Computed values

Formula, Space group, System, Theory, Remark, Result
clean Ge(100)-p(2×2) surface with asymmetric dimers, -, "surface Ge atom (bonded to 3 Ge, and to Cl of the adsorbate; 0.5 Å below the adsorbate-free surface's top heavy atom) beside reacted ClF3 (split into Cl (on Ge) and 3 × F (on Ge)), θ = 0.78 nm⁻²", r2SCAN on r2SCAN+rVV10 geometries, other products may be lower, "Bader charge of Ge (ground state) 0.47 e; Bader charge of Ge (with the core hole, counting its charge) 0.21 e"
the reaction chain-C6* → CCCCC* + C* on Ru(10-15), -, chain-C6: a chain of bare carbon atoms, rev-vdW-DF2, -, C-C distance in the transition state (breaking bond) 2.08 Å; magnitude of the transition state's imaginary frequency (rigid slab) 481 cm-1; net Bader charge on the adsorbate in the transition state -2.13 e; zero-point correction to the forward barrier -0.07 eV
"fluorinated monoclinic ZrO2(-111), with 18.0 F per nm²", -, "ligand transfer F* + HI → I* + HF, which hands I to a top Zr atom (originally bonded to 5 F and 3 O), 1.33 nm² cell", rev-vdW-DF2//r2SCAN+rVV10, "r2SCAN+rVV10 missed its lab check on barriers; a lower path may exist; the starting site has a lower form; the surface is metastable, as it has a lower form", "activation barrier (from the adsorbed state) 0.99 eV; transition-state energy (relative to the separated reactants) 0.71 eV; reverse barrier (from the adsorbed products) 0.36 eV; overall barrier (largest rise from any state to a later one, desorption included) 0.99 eV"
Fe + Fe system (two neutral atoms in free space), -, "lowest-energy state found, with respect to the isolated atoms", scalar-relativistic ωB97M-V, not checked against measurements, interaction energy (0.6 Å apart) 561.5 eV; interaction energy (0.7 Å apart) 303.2 eV; interaction energy (0.8 Å apart) 172.9 eV; interaction energy (0.9 Å apart) 100.2 eV; interaction energy (1 Å apart) 57.59 eV; interaction energy (1.1 Å apart) 32.95 eV
beta-Si3N4, #176, "defect pair of a magnesium-for-silicon substitution and an oxygen interstitial defect, ground-state structure at each charge state q", DD-r2SCAN, the supercell may bias an open shell's anisotropy; not checked against measurements, "slope of the formation energy with tensile biaxial strain in the (001) plane (charge -1, Fermi level at the valence band top) -262 meV/%; slope of the formation energy with tensile strain under uniaxial stress along [100] (charge -1, Fermi level at the valence band top, minimum over orientations) -103 meV/%; slope of the formation energy with tensile strain under uniaxial stress along [100] (charge -1, Fermi level at the valence band top, maximum over orientations) -56 meV/%"
"t-HfO2 (112) slab in vacuum (P42/nmc, 8 cation layers)", -, "both surfaces with 1 × (2 Cl in place of one O) per 36 Å² cell each, indexed to a 3.6 Å × 3.6 Å × 5.2 Å cell", r2SCAN+rVV10, not checked against measurements; it may have no barrier to the lower form; only metastable; the k-mesh can miss a band edge, ionisation energy (mean of both faces) 8.43 eV; electron affinity (mean of both faces) 4.33 eV; calculated band gap (counting any surface states) 4.1 eV
amorphous In-Zn-O with In:Zn = 2:1, -, "Zn atom (bonded to 4 O at 1.95 to 2.00 Å), pristine, quenched model 2", HSE06 on r2SCAN geometries, such values missed their lab check; a learned potential made the glass, quadrupole coupling C_Q of ⁶⁷Zn -18.8 MHz
gas-phase ion-pair formation e⁻ + NMe2Pr → CH2NMe2⁺ + C2H5⁻ + e⁻, -, "parent molecule: N,N-dimethylpropylamine", CCSD(T)//ωB97X-D3(BJ), not checked against measurements, thermochemical threshold energy at 0 K 9.08 eV
w-AlN, -, "manganese interstitial defect, q = +1, defect density 1×10²⁰ cm⁻³, without phonon-carrier scattering, orientational average", PBEsol (partly with r2SCAN force constants) + T-matrix and Boltzmann transport, the same calculation in r2SCAN missed its lab check on dopants that give free carriers; the defect's scattering is probably a little low, lattice thermal conductivity at 300 K (free paths limited by boundaries to 20 nm) 28.2 W/(m K); lattice thermal conductivity at 300 K (free paths limited by boundaries to 100 nm) 60.8 W/(m K); lattice thermal conductivity at 300 K (free paths limited by boundaries to 1000 nm) 109 W/(m K)
reaction Ni(CO)4(g) + SiH3N(CH3)2(g) → NiSi(s) + CH3NCH2(g) + 4 CO(g) + 2 H2(g), -, -, optB88-vdW//rev-vdW-DF2, "this method missed its lab check, putting depositions too far uphill", electronic reaction energy 3.19 eV; reaction free energy with each gas at 1 bar (200 °C) -0.32 eV; reaction free energy with each gas at 1 bar (300 °C) -0.97 eV; reaction free energy with each gas at 1 bar (400 °C) -1.61 eV
CH3I/Co(0001), -, -, rev-vdW-DF2, -, zero-point energy change on adsorption 0 eV; net Bader charge on the adsorbate 0.08 e; work function change on adsorption (one adsorbate per 0.85 nm²) -1.07 eV; highest harmonic wavenumber of the adsorbate 3104 cm-1
SiHF2* dissociation to SiHF* and F* on Mo/Si-terminated t-MoSi2(110), -, -, rev-vdW-DF2, this method missed its lab check, activation barrier from the adsorbed reactant 0.71 eV
reaction IrOCl4(g) + e⁻ → IrCl4(g) + O⁻(g), -, -, B2GP-PLYP-D3(BJ)//ωB97X-D3(BJ), not checked against measurements, thermochemical threshold energy at 0 K 1.90 eV
interstitial N in a stack of monoclinic ZrO2(010) between TiN(001) electrodes, -, "2.0 Å from the electrode's outer plane at interface 1, 9.2×10¹³ per cm²", r2SCAN meta-GGA, one site in one model; the defect moves or rebonds away from this site; not checked against measurements, formation energy at the electrode's Fermi level (against N2 molecules) -2.69 eV
bare Cu(111), -, "RuO4 adsorbed on a full inhibitor layer of diethyl sulfide (bound by Et2S → C4H9S* + ½ H2; 2.7 per nm²), less one molecule per cell,, 1.48 nm² cell", r2SCAN+rVV10, -, shortest distance from the molecule's O to the surface's Cu 1.98 Å; height of the precursor's Ru above the undisturbed layer's top heavy atom -1.2 Å; net Bader charge of the adsorbed molecule -2.12 e
an O vacancy with added 2 H near the interface of amorphous Al2O3 on amorphous InGa3Zn2O8, -, 0.7 Å into the amorphous Al2O3 from interface 1, HSE06 hybrid DFT, one site in one model; a lower structure may be missing; includes a wider rearrangement of the stack; not checked against measurements, binding energy (positive if bound) relative to 2 free H atoms (charge +2 before and after) 4.36 eV
additional tin atom in the amorphous Cu50Ta50 matrix, -, "atom relaxed after insertion at the largest voids, unweighted mean over sites", RPBE on r2SCAN geometries, not checked against measurements; a learned potential made the glass, solution energy (against bulk Sn) 0.65 eV
the aqueous cleavage of the Si-Ge bond of Si(GeH3)(OH)2-GeH3 (a cluster model of SiGe) by OH⁻ with N(CH3)4⁺, -, "3 further explicit waters, etchant at 1 mol/L, its parts already together, associative path", PBE0-D3(BJ)/SMD//B3LYP-D4, this method missed its lab check; the change with temperature is unreliable; ωB97M-V's barriers for Ge and SiGe are far above those from measured etch rates, "log10 of the Eyring rate per bond in s⁻¹ (80 °C, 1 mol/L of preassociated etchant) 4.1"
amorphous InGaZnO4 (cooled at 270 K/ps), -, "O atom (bonded to 1 In, 1 Ga and 1 Zn; 3.41 Å from the defect) at interstitial H (charge +1; as a hydroxyl; nearest metals Ga at 2.4 Å, Zn at 2.4 Å, Zn at 2.6 Å, Zn at 2.9 Å and Zn at 3.2 Å)", LAK on r2SCAN geometries, such values missed their lab check; a learned potential made the glass, quadrupole coupling C_Q of ¹⁷O 4.26 MHz
"model native oxide of W: a-WO3, 4.1 OH nm⁻²", -, "reaction O-H* + Ru(EtCp)2 → O-Ru(EtCp)* + EtCpH (Ru(EtCp)2 = bis(ethylcyclopentadienyl)ruthenium) at a full inhibitor layer of acetic acid (bound by AcOH + OH* → C2H3O2* + H2O; 3.4 per nm²), less one molecule per cell,, 1.46 nm² supercell, gas pressure 10 Pa", transition-state theory on HSE06-D3(BJ)//r2SCAN+rVV10, "not checked against measurements; from a constrained structure, not a true saddle; one patch of a glass that a learned potential made; with estimated vibrations", log10 of the reverse rate constant in s⁻¹ (250 °C) 11.5; log10 of the reaction probability per collision (250 °C) -12.3
"bare Ru(0001) vs. methylated a-SiO2 as a SiOCH model (2.8 nm⁻² Si-CH3, 1.4 nm⁻² OH)", -, "initial uptake of RuO4 after the inhibitor N,N-dimethylaniline (100 Pa; a layer with a one-molecule gap in each cell wherever it stays), p_precursor = 10 Pa", transition-state theory on rev-vdW-DF2//r2SCAN+rVV10 (no better than guessing on published processes), "this method missed its lab check on sticking probabilities; first steps on ideal surfaces, not a film's selectivity; one patch of a glass that a learned potential made; the slab may have a lower form; this approach missed its lab check on selectivity; uptake on Ru(0001) may be too high; uptake on SiOCH may be too low", log10 of the uptake rate on Ru(0001) over that on SiOCH (150 °C) 13.8; log10 of the uptake rate on Ru(0001) over that on SiOCH (250 °C) 11.9; log10 of the uptake rate on Ru(0001) over that on SiOCH (350 °C) 10.6
electron-impact fragmentation of RhCl(CO)2 gas into the cation Rh(CO)2⁺ and the atomic anion Cl⁻, -, -, CCSD(T)//ωB97X-D3(BJ), not checked against measurements; a ground state's spin is unsure, thermochemical threshold energy at 0 K 8.00 eV
BBr2 + SiBrCl3 abstraction channel of the gas-phase BBr3 + SiCl3 reaction, -, -, ωB97X-D3(BJ), -, B-Br distance (reacting bond in the first reactant) 1.89 Å; B-Br Mayer bond order (reacting bond in the first reactant) 1.38; Hirshfeld charge on the B in the first reactant 0.09 e
SiC, #216, "He interstitial at an extrinsic (111) SF, charge state 0", PBEsol on r2SCAN geometries, not checked against measurements, "segregation energy (on the lowest site in or beside the fault, negative if bound) -0.532 eV"